Simulation summary

When Zr7S8 (Fm-3m, no. 225) is calculated with DFT (r2SCAN), the density is 5.32 g/cm³, the cohesive energy is 5.91 eV/atom and the states at Fermi level is 0.612 per eV per atom.